monoclinic VOF4 (P21/m), element: O by BSE on r2SCAN → depth of the O K edge's first peak under the conduction band by the Bethe-Salpeter equation 3.6 eV, linear dichroism of the O K edge 12.12 Mb
triclinic Cs(OF2)(PF6) (P-1), element: O by BSE on r2SCAN → depth of the O K edge's first peak under the conduction band by the Bethe-Salpeter equation 8.9 eV, linear dichroism of the O K edge 24.16 Mb